Task: estimate the DFT-HSE06 result for C14H12ClNO (Pc, No. 7).
Answer: calculated minimum direct energy gap 3.45 eV and calculated fundamental gap including spin–orbit effects 3.34 eV

Task: estimate the DFT-HSE06 result for Br2Cl2Fr2Pb (I4/mmm, No. 139).
Answer: calculated minimum direct energy gap 3.25 eV, calculated fundamental gap including spin–orbit effects 2.33 eV and calculated SOC-corrected minimum direct gap 2.33 eV

Task: estimate the DFT-HSE06 result for Cu4SnSr (F-43m, No. 216).
Answer: calculated minimum direct energy gap 1.09 eV, calculated fundamental gap including spin–orbit effects 0.38 eV and calculated SOC-corrected minimum direct gap 1.05 eV

Q: What does DFT-HSE06 give for ClS4U (P-1, No. 2)?
A: The calculated minimum direct energy gap is 1.78 eV.

Q: What does DFT-HSE06 give for Cl12FeY7 (R-3, No. 148)?
A: The calculated minimum direct energy gap is 0.56 eV.

Q: What does DFT-HSE06 give for As2CuF12 (P-1, No. 2)?
A: The calculated minimum direct energy gap is 4.86 eV.

Q: What does DFT-HSE06 give for AsPdS (Pbcn, No. 60)?
A: The calculated minimum direct energy gap is 1.62 eV and the calculated fundamental gap including spin–orbit effects is 1.46 eV.

Q: What does r2SCAN+rVV10 give for Cs6PbI8 (R-3)?
A: The calculated minimum direct energy gap is 3.97 eV and the calculated fundamental gap including spin–orbit effects is 2.96 eV.

Q: What does DFT-HSE06 give for Rb2Se6UY2 (C2/m, No. 12)?
A: The calculated minimum direct energy gap is 2.71 eV.

Q: What does DFT-HSE06 give for O8P2RuTl (R-3, No. 148)?
A: The calculated minimum direct energy gap is 1.36 eV.

Task: estimate the DFT-HSE06 result for GdKSSe (R3m, No. 160).
Answer: calculated minimum direct energy gap 2.91 eV

Task: estimate the GW (G0W0@r2SCAN) result for O2RbSm (R-3m, No. 166) (remark: 4f levels left out).
Answer: calculated minimum direct energy gap 5.84 eV, quasiparticle renormalization factor Z at the VBM 0.76 and QP weight at the CBM 0.85